DFT results

## HfZrO4 (Pc), Al on Zr's site next to N on O's site, polar orthorhombic phase, Hf and Zr in alternate (001) planes, charge +3, spin 1/2, on the O site with 1 Hf and 2 Zr at a mean 2.11 Å, about C1 symmetry, nucleus: O with 1 Al at 1.90 Å, 1 Zr at 2.16 Å and 2 Hf at 2.22 to 2.27 Å, 2.59 Å from the atom with the most spin
r2SCAN on HSE06 geometries results
nuclear quadrupole coupling constant of ¹⁷O: -2.02 MHz
integrated spin magnetization in the atom's Voronoi volume: 0.012 electrons

## α-aluminum oxide (R-3c, no. 167), manganese substitutional on aluminum, charge -1, spin 5/2, about C3 symmetry, nucleus: Al with 6 O at 1.83 to 2.02 Å, 2.82 Å from the atom with the most spin, mean of 3 alike
DD-PBE0 on HSE06 geometries results
²⁷Al C<sub>Q</sub>: 2.01 MHz
integrated spin magnetization in the atom's Voronoi volume: 0.000 electrons